| formula | symmetry | system | functional | remark | result |
|---|---|---|---|---|---|
| ZnMn3O7 | R-3 | Ag substituting for Zn, 1 in 4 | vdW-DF-cx | not the ground state | cell spin magnetic moment 35 Bohr magnetons; maximum local spin moment 2.697 Bohr magnetons |
| Sc5ZrP6 | #12 | neutral Zr on the Sc site (Zr_{Sc}) (site 2 of 3), 36-atom simulation cell, with respect to the elemental phases | r²SCAN+SOC | doubtful: it includes the strain energy of another functional's geometry | formation enthalpy 0.25 eV |